First-principles data

At the HSE06 level, the (0001) surface of CaY3 [P63/mmc] (11.4 Å film) (remark: doubtful: it includes the strain energy of another functional's geometry) shows a surface energy per unit area of 0.90 J/m2.
At the PET-OMat-S (machine-learned potential) level, a (111)-oriented L12 Pd₃V surface (4.4 Å film) shows a surface energy per unit area of 1.44 J/m2.
At the r2SCAN+rVV10 level, a (10-10)-oriented InNi₃Mg₂ surface [No. 194] (8.8 Å film) (remark: doubtful: it includes the strain energy of another functional's geometry) shows a surface energy per unit area of 1.70 J/m2.
According to r2SCAN+D4, a (110)-oriented CaC2-type CeC₂ surface (13.1 Å film) has a surface energy per unit area of 0.95 J/m2.
According to HSE06, the (001) surface of Co5Ni2 [C2/m] (5.4 Å film) (remark: doubtful: it includes the strain energy of another functional's geometry) has a surface energy per unit area of 1.69 J/m2.
At the PET-MAD-S 1.6 (machine-learned potential) level, a (11-20)-oriented BiSnCuAu surface [No. 156] (6.5 Å film) shows a surface energy per unit area of 0.66 J/m2.
According to r2SCAN+D3(BJ)-ATM, the (100) surface of Ti2C [Pnma] (9.9 Å film) has a surface energy per unit area of 3.04 J/m2.
At the LDA level, the (010) surface of SrCa4O5 [C2/m] (5.1 Å film) (remark: doubtful: it includes the strain energy of another functional's geometry) shows a surface energy per unit area of 1.97 J/m2.
According to PBEsol, a (100)-oriented RhFeSrAs₂ surface [No. 119] (4.0 Å film) has a surface energy per unit area of 1.18 J/m2.
According to PBEsol, the (100) surface of TiRh2Sn [I4/mmm] (4.1 Å film) has a surface energy per unit area of 1.99 J/m2.
According to r²SCAN, a (100)-oriented NiZrGe surface [No. 129] (13.3 Å film) has a surface energy per unit area of 2.17 J/m2.
At the HSE06 level, a (10-10)-oriented GaVO₃ surface [No. 194] (8.2 Å film) (remark: doubtful: it includes the strain energy of another functional's geometry) shows a surface energy per unit area of 1.18 J/m2.
According to r2SCAN+rVV10, a (11-20)-oriented Ga₄Ni₃Sr₃ surface [No. 160] (15.4 Å film) (remark: doubtful: it includes the strain energy of another functional's geometry) has a surface energy per unit area of 1.22 J/m2.
According to SG4, the (11-20) surface of MgCd2STe2 [P3m1] (6.6 Å film) (remark: doubtful: it includes the strain energy of another functional's geometry) has a surface energy per unit area of 0.28 J/m2.
At the HSE06 level, a (10-10)-oriented Pt₃B₂ surface [No. 167] (6.8 Å film) (remark: doubtful: it includes the strain energy of another functional's geometry) shows a surface energy per unit area of 1.91 J/m2.
According to HSE06, a (100)-oriented Co₃FeSc₄ surface [No. 139] (10.8 Å film) (remark: doubtful: it includes the strain energy of another functional's geometry) has a surface energy per unit area of 0.26 J/m2.
According to PET-OMAD-S (machine-learned potential), a (11-20)-oriented Al₅Ga surface [No. 187] (5.7 Å film) has a surface energy per unit area of 0.94 J/m2.
At the MACE-MPA-0 (machine-learned potential) level, a (001)-oriented PtNi₂F₈ surface [No. 12] (4.2 Å film) (remark: not the ground state) shows a surface energy per unit area of 0.31 J/m2.
At the HSE06 level, a (100)-oriented BiSnIn surface [No. 107] (7.2 Å film) (remark: doubtful: it includes the strain energy of another functional's geometry) shows a surface energy per unit area of 0.24 J/m2.
At the LDA level, the (101) surface of MgCu2Zn4 [I4/mmm] (7.7 Å film) (remark: doubtful: it includes the strain energy of another functional's geometry) shows a surface energy per unit area of 1.47 J/m2.
According to HSE06, a (001)-oriented AgAu surface [No. 51] (20.0 Å film) (remark: doubtful: it includes the strain energy of another functional's geometry) has a surface energy per unit area of 0.78 J/m2.
According to r2SCAN+SOC, a (110)-oriented Zn₅Pd₄Hf surface [No. 123] (8.7 Å film) (remark: doubtful: it includes the strain energy of another functional's geometry) has a surface energy per unit area of 1.42 J/m2.
At the r²SCAN level, the (001) surface of La2GaTe [Cmcm] (13.1 Å film) shows a surface energy per unit area of 0.86 J/m2.
According to PET-OMat-S (machine-learned potential), the (001) surface of LuB12 [Fm-3m] (11.1 Å film) has a surface energy per unit area of 3.43 J/m2.
At the HSE06 level, a (010)-oriented KCl₂ surface [No. 12] (10.8 Å film) shows a surface energy per unit area of 0.28 J/m2.
According to OFR2, a (10-10)-oriented RhMn₅ surface [No. 189] (11.3 Å film) (remark: doubtful: it includes the strain energy of another functional's geometry) has a surface energy per unit area of 3.34 J/m2.
According to PBEsol, the (11-20) surface of In2Ga2PSb3 [P3m1] (10.8 Å film) has a surface energy per unit area of 0.42 J/m2.
According to HSE06, a (001)-oriented NiCo₆Ti₅ surface [No. 71] (5.9 Å film) (remark: doubtful: it includes the strain energy of another functional's geometry) has a surface energy per unit area of 2.59 J/m2.
At the PBEsol level, a (11-20)-oriented SrHOI surface [No. 186] (4.2 Å film) shows a surface energy per unit area of 0.32 J/m2.
At the r²SCAN level, the (110) surface of NbCuAl [I4mm] (16.2 Å film) shows a surface energy per unit area of 1.95 J/m2.
At the r²SCAN level, a (110)-oriented Al₃Co₂Mn surface [No. 123] (4.0 Å film) (remark: doubtful) shows a surface energy per unit area of 1.99 J/m2.
According to r²SCAN, a (001)-oriented BaTeS₃ surface [No. 62] (5.5 Å film) has a surface energy per unit area of 0.29 J/m2.